1. amorphous mixed oxide of indium, gallium and zinc in the atomic proportions 3:2:1, O atom (bonded to 2 Ga and 1 Zn at 1.85 to 2.12 Å), no defects, quench #3: DFT-r2SCAN (remark: such values missed their lab check; a learned potential made the glass; the sign means little, as η is near 1) ¹⁷O quadrupole coupling C_Q (eQV_zz/h) -5.16 MHz, asymmetry ηQ of the quadrupole coupling tensor 0.94
2. a-GaZnO (Ga:Zn = 5:1), O atom (bonded to 3 Ga at 1.81 to 2.14 Å), no defects, quench #7: DFT-r2SCAN (remark: such values missed their lab check; a learned potential made the glass) ¹⁷O quadrupole coupling C_Q (eQV_zz/h) 3.54 MHz, asymmetry ηQ of the quadrupole coupling tensor 0.66
3. a-InZnO (In:Zn = 2:1), O atom (bonded to 2 In and 1 Zn at 1.90 to 2.07 Å), no defects, quench #5: HSE06 on r2SCAN geometries (remark: such values missed their lab check; a learned potential made the glass) ¹⁷O quadrupole coupling C_Q (eQV_zz/h) 5.93 MHz
4. a-GaZnO (Ga:Zn = 2:1), O atom (bonded to 2 Ga and 1 Zn; 3.86 Å from the defect) at an O vacancy (charge +2; the missing O was bonded to 2 Ga and 1 Zn; nearest metals Ga at 2.1 Å, Zn at 2.1 Å, Ga at 2.5 Å, Zn at 2.8 Å and Ga at 3.1 Å): HSE06 on r2SCAN geometries (remark: such values missed their lab check; a learned potential made the glass; includes a lasting rearrangement of the glass) ¹⁷O quadrupole coupling C_Q (eQV_zz/h) 5.46 MHz
5. amorphous mixed oxide of indium, gallium and zinc in the atomic proportions 10:1:1, O atom (bonded to 3 In and 1 Ga; 3.99 Å from the defect) at an O vacancy with one H 3.3 Å away (charge -1; as H on metal; the missing O was bonded to 2 Ga and 1 Zn; the metals nearest to the vacant site are Ga at 1.6 Å, In at 2.0 Å, Ga at 2.2 Å, Zn at 3.3 Å and In at 3.7 Å): LAK on r2SCAN geometries (remark: such values missed their lab check; a learned potential made the glass; it may ionize in a larger cell; metals trap two of the electrons, and in HSE06 such forms are almost never as stable as charge +1; includes a lasting rearrangement of the glass; the sign means little, as η is near 1) ¹⁷O quadrupole coupling C_Q (eQV_zz/h) 2.05 MHz
6. amorphous mixed oxide of indium, gallium and zinc in the atomic proportions 2:3:1, O atom (bonded to 1 In and 2 Ga at 1.83 to 2.40 Å), no defects, quench #4: HSE06 on r2SCAN geometries (remark: such values missed their lab check; a learned potential made the glass) ¹⁷O quadrupole coupling C_Q (eQV_zz/h) 4.37 MHz
7. amorphous In-Ga oxide (In:Ga = 3:1), O atom (bonded to 1 In and 2 Ga; 3.98 Å from the defect) at an O vacancy holding two H (charge 0; as two H on metals; the missing O was bonded to 3 In and 1 Ga; nearest metals In at 2.1 Å, Ga at 2.2 Å, In at 2.3 Å, In at 2.4 Å and In at 3.3 Å): LAK on r2SCAN geometries (remark: such values missed their lab check; a learned potential made the glass) ¹⁷O quadrupole coupling C_Q (eQV_zz/h) 4.23 MHz
8. amorphous mixed oxide of indium, gallium and zinc in the atomic proportions 3:1:1, O atom (bonded to 3 In at 2.06 to 2.17 Å), no defects, quench #7: HSE06 on r2SCAN geometries (remark: such values missed their lab check; a learned potential made the glass) ¹⁷O quadrupole coupling C_Q (eQV_zz/h) 3.25 MHz
9. amorphous mixed oxide of indium, gallium and zinc in the atomic proportions 1:1:2, O atom (bonded to 1 Ga and 3 Zn; 2.92 Å from the defect) at interstitial H (charge -1; as H on metal; nearest metals Zn at 1.6 Å, Ga at 1.8 Å, Zn at 2.9 Å, Ga at 3.0 Å and Ga at 3.3 Å): HSE06 on r2SCAN geometries (remark: such values missed their lab check; a learned potential made the glass; usually not the lowest form at this charge; includes a lasting rearrangement of the glass) ¹⁷O quadrupole coupling C_Q (eQV_zz/h) -2.41 MHz
10. amorphous In-Zn oxide (In:Zn = 5:1), O atom (bonded to 3 In and 1 Zn at 2.10 to 2.28 Å), defect-free, quenched sample 7: HSE06 on r2SCAN geometries (remark: such values missed their lab check; a learned potential made the glass) ¹⁷O quadrupole coupling C_Q (eQV_zz/h) 1.43 MHz
11. amorphous mixed oxide of indium, gallium and zinc in the atomic proportions 4:1:1, O atom (bonded to 2 In and 1 Ga at 1.91 to 2.11 Å), no defects, quench #5: DFT-r2SCAN (remark: such values missed their lab check; a learned potential made the glass) ¹⁷O quadrupole coupling C_Q (eQV_zz/h) 4.34 MHz, asymmetry ηQ of the quadrupole coupling tensor 0.40
12. amorphous mixed oxide of indium, gallium and zinc in the atomic proportions 1:2:1, O atom (bonded to 1 In, 1 Ga and 1 Zn; 3.92 Å from the defect) at an O vacancy (charge 0; the missing O was bonded to 1 In and 2 Ga; nearest metals Ga at 1.6 Å, Ga at 1.6 Å, In at 2.9 Å, Ga at 3.1 Å and Zn at 3.1 Å): DFT-r2SCAN (remark: such values missed their lab check; a learned potential made the glass) ¹⁷O quadrupole coupling C_Q (eQV_zz/h) -4.83 MHz, asymmetry ηQ of the quadrupole coupling tensor 0.44
13. amorphous Ga-Zn oxide (Ga:Zn = 1:1), O atom (bonded to 2 Ga and 1 Zn; 3.23 Å from the defect) at an O vacancy (charge +2; the missing O was bonded to 2 Ga and 1 Zn; nearest metals Ga at 3.0 Å, Zn at 3.0 Å, Ga at 3.0 Å, Ga at 3.0 Å and Ga at 3.7 Å): LAK on r2SCAN geometries (remark: such values missed their lab check; a learned potential made the glass; includes a lasting rearrangement of the glass) ¹⁷O quadrupole coupling C_Q (eQV_zz/h) 4.89 MHz
14. amorphous mixed oxide of indium, gallium and zinc in the atomic proportions 2:1:1, O atom (bonded to 3 In; 3.65 Å from the defect) at interstitial H (charge -1; as a hydroxyl; nearest metals Zn at 2.6 Å, Ga at 2.7 Å, In at 2.7 Å, In at 2.7 Å and Zn at 3.1 Å): HSE06 on r2SCAN geometries (remark: such values missed their lab check; a learned potential made the glass; it may ionize in a larger cell; metals trap two of the electrons, and in HSE06 such forms are almost never as stable as charge +1) ¹⁷O quadrupole coupling C_Q (eQV_zz/h) 4.44 MHz
15. a-InGaO (In:Ga = 1:5), O atom (bonded to 1 In and 2 Ga at 1.82 to 2.19 Å), no defects, quench #4: HSE06 on r2SCAN geometries (remark: such values missed their lab check; a learned potential made the glass) ¹⁷O quadrupole coupling C_Q (eQV_zz/h) 6.05 MHz
16. amorphous In2O3, O atom (bonded to 3 In; 3.15 Å from the defect) at interstitial H (charge -1; as a hydroxyl; nearest metals In at 2.6 Å, In at 2.7 Å, In at 2.8 Å, In at 2.8 Å and In at 2.9 Å): DFT-r2SCAN (remark: such values missed their lab check; a learned potential made the glass; metals trap two of the electrons, and in HSE06 such forms are almost never as stable as charge +1; includes a lasting rearrangement of the glass; the sign means little, as η is near 1) ¹⁷O quadrupole coupling C_Q (eQV_zz/h) -3.91 MHz, asymmetry ηQ of the quadrupole coupling tensor 0.90
17. amorphous In-Ga oxide (In:Ga = 1:1), O atom (bonded to 3 Ga at 1.85 to 2.04 Å), defect-free, quenched sample 7: HSE06 on r2SCAN geometries (remark: such values missed their lab check; a learned potential made the glass) ¹⁷O quadrupole coupling C_Q (eQV_zz/h) 4.87 MHz
18. amorphous mixed oxide of indium, gallium and zinc in the atomic proportions 2:1:3, O atom (bonded to 1 In, 1 Ga and 1 Zn; 3.01 Å from the defect) at an O vacancy holding one H (charge +1; as H on metal; the missing O was bonded to 1 Ga and 2 Zn; nearest metals Ga at 1.8 Å, Zn at 1.9 Å, Zn at 2.1 Å, Zn at 2.9 Å and Ga at 3.3 Å): HSE06 on r2SCAN geometries (remark: such values missed their lab check; a learned potential made the glass) ¹⁷O quadrupole coupling C_Q (eQV_zz/h) 3.18 MHz
19. a-GaZnO (Ga:Zn = 1:2), O atom (bonded to 1 Ga and 2 Zn at 1.85 to 1.91 Å), no defects, quench #4: DFT-r2SCAN (remark: such values missed their lab check; a learned potential made the glass) ¹⁷O quadrupole coupling C_Q (eQV_zz/h) 4.87 MHz, asymmetry ηQ of the quadrupole coupling tensor 0.26
20. amorphous mixed oxide of indium, gallium and zinc in the atomic proportions 5:1:3, O atom (bonded to 1 Ga and 2 Zn; 3.95 Å from the defect) at two interstitial H from a split H2 (charge 0; as one H on metal and a hydroxyl; the metals nearest to either H are Zn at 1.7 Å, Zn at 2.0 Å, In at 2.5 Å, In at 2.6 Å and In at 2.6 Å): LAK on r2SCAN geometries (remark: such values missed their lab check; a learned potential made the glass) ¹⁷O quadrupole coupling C_Q (eQV_zz/h) 2.98 MHz
21. amorphous In-Ga-Zn oxide (In:Ga:Zn = 1:3:6), O atom (neighbours Ga at 1.81 Å (which has 3 O), Ga at 1.88 Å (4 O), Zn at 1.98 Å (4 O); 2.61 Å from the defect) at an O vacancy holding two H (charge 0; as two H on metals; the missing O was bonded to 2 Ga and 1 Zn; nearest metals Ga at 1.8 Å, Ga at 1.9 Å, Zn at 2.5 Å, Ga at 2.6 Å and Zn at 3.2 Å): DFT-r2SCAN (remark: such values missed their lab check; a learned potential made the glass) ¹⁷O quadrupole coupling C_Q (eQV_zz/h) 5.04 MHz, asymmetry ηQ of the quadrupole coupling tensor 0.33
22. amorphous mixed oxide of indium, gallium and zinc in the atomic proportions 5:1:6, O atom (bonded to 4 Zn; 3.14 Å from the defect) at an O vacancy (charge +2; the missing O was bonded to 2 In and 2 Zn; nearest metals In at 2.2 Å, Zn at 2.5 Å, Zn at 2.5 Å, Zn at 2.9 Å and Zn at 3.2 Å): LAK on r2SCAN geometries (remark: such values missed their lab check; a learned potential made the glass; includes a lasting rearrangement of the glass) ¹⁷O quadrupole coupling C_Q (eQV_zz/h) 1.98 MHz
23. amorphous mixed oxide of indium, gallium and zinc in the atomic proportions 1:1:4, O atom (bonded to 3 In and 1 Ga; to 2 In, 1 Ga and 1 Zn without the defect; 3.10 Å from the defect) at an O vacancy with one H 4.2 Å away (charge -1; as H on metal; the missing O was bonded to 1 In and 3 Zn; the metals nearest to the vacant site are Ga at 1.5 Å, In at 1.8 Å, Zn at 2.5 Å, Zn at 2.6 Å and Zn at 3.3 Å): DFT-r2SCAN (remark: such values missed their lab check; a learned potential made the glass; metals trap two of the electrons, and in HSE06 such forms are almost never as stable as charge +1) ¹⁷O quadrupole coupling C_Q (eQV_zz/h) -3.78 MHz, asymmetry ηQ of the quadrupole coupling tensor 0.87
24. amorphous mixed oxide of indium, gallium and zinc in the atomic proportions 1:4:1, O atom (bonded to 1 In, 1 Ga and 1 Zn; 3.32 Å from the defect) at an O vacancy holding one H (charge -1; as H on metal; the missing O was bonded to 1 In and 2 Ga; nearest metals In at 1.8 Å, Ga at 1.8 Å, Ga at 2.4 Å, Ga at 3.2 Å and Ga at 3.3 Å): LAK on r2SCAN geometries (remark: such values missed their lab check; a learned potential made the glass; metals trap two of the electrons, and in HSE06 such forms are almost never as stable as charge +1) ¹⁷O quadrupole coupling C_Q (eQV_zz/h) 4.79 MHz
25. amorphous InGaZnO₄ quenched at 3 K/ps, O atom (bonded to 1 In and 3 Zn at 1.91 to 2.17 Å), no defects, quench #6: DFT-r2SCAN (remark: such values missed their lab check; a learned potential made the glass) ¹⁷O quadrupole coupling C_Q (eQV_zz/h) 1.62 MHz, asymmetry ηQ of the quadrupole coupling tensor 0.67
26. amorphous In-Zn oxide (In:Zn = 1:2), O atom (bonded to 2 In and 2 Zn at 2.02 to 2.22 Å), defect-free, quenched sample 3: HSE06 on r2SCAN geometries (remark: such values missed their lab check; a learned potential made the glass) ¹⁷O quadrupole coupling C_Q (eQV_zz/h) 2.33 MHz
27. a-InZnO (In:Zn = 1:3), O atom (bonded to 1 In and 4 Zn at 1.99 to 2.31 Å), no defects, quench #7: DFT-r2SCAN (remark: such values missed their lab check; a learned potential made the glass) ¹⁷O quadrupole coupling C_Q (eQV_zz/h) 1.99 MHz, asymmetry ηQ of the quadrupole coupling tensor 0.28
28. a-GaZnO (Ga:Zn = 1:5), O atom (bonded to 1 Ga and 2 Zn at 1.85 to 1.98 Å), no defects, quench #3: HSE06 on r2SCAN geometries (remark: such values missed their lab check; a learned potential made the glass) ¹⁷O quadrupole coupling C_Q (eQV_zz/h) 5.10 MHz
29. amorphous mixed oxide of indium, gallium and zinc in the atomic proportions 4:2:3, O atom (bonded to 1 In, 1 Ga and 2 Zn; 3.97 Å from the defect) at interstitial H (charge +1; as a hydroxyl; nearest metals In at 2.6 Å, In at 2.7 Å, In at 2.8 Å, In at 2.9 Å and Ga at 3.1 Å): DFT-r2SCAN (remark: such values missed their lab check; a learned potential made the glass) ¹⁷O quadrupole coupling C_Q (eQV_zz/h) -2.43 MHz, asymmetry ηQ of the quadrupole coupling tensor 0.84
30. a-InZnO (In:Zn = 1:5), O atom (of a hydroxyl; neighbours Zn at 1.98 Å (which has 4 O), Zn at 2.01 Å (4 O), Zn at 2.07 Å (4 O); H at 0.982 Å; 0.98 Å from the defect) at two interstitial H from a split H2 (charge 0; as one H on metal and a hydroxyl; the metals nearest to either H are Zn at 1.7 Å, Zn at 1.7 Å, Zn at 2.3 Å, Zn at 2.4 Å and Zn at 2.6 Å): DFT-r2SCAN (remark: such values missed their lab check; a learned potential made the glass) ¹⁷O quadrupole coupling C_Q (eQV_zz/h) -5.19 MHz, asymmetry ηQ of the quadrupole coupling tensor 0.62
31. Ga₂O₃ with an amorphous structure, O atom (bonded to 3 Ga; 3.06 Å from the defect) (the lower in coupling of 2 such) at an O vacancy with one H 3.0 Å away (charge -1; as H on metal; the missing O was bonded to 3 Ga; the metals nearest to the vacant site are Ga at 1.5 Å, Ga at 1.8 Å, Ga at 2.3 Å, Ga at 3.2 Å and Ga at 3.5 Å): DFT-r2SCAN (remark: such values missed their lab check; a learned potential made the glass; metals trap two of the electrons) ¹⁷O quadrupole coupling C_Q (eQV_zz/h) -4.88 MHz, asymmetry ηQ of the quadrupole coupling tensor 0.87
32. a-InGaO (In:Ga = 2:1), O atom (bonded to 4 In; 3.04 Å from the defect) at an O vacancy with one H 4.1 Å away (charge -1; as H on metal; the missing O was bonded to 1 In and 2 Ga; the metals nearest to the vacant site are In at 1.6 Å, In at 1.6 Å, In at 2.9 Å, In at 3.2 Å and Ga at 3.5 Å): HSE06 on r2SCAN geometries (remark: such values missed their lab check; a learned potential made the glass; metals trap two of the electrons, and in HSE06 such forms are almost never as stable as charge +1) ¹⁷O quadrupole coupling C_Q (eQV_zz/h) 3.16 MHz